| crystal | symmetry | theory | mean electron mass [electron masses] |
|---|---|---|---|
| potassium thallium barium bromide (KTlBa2Br6) | R3 | SCAN | 1.18 |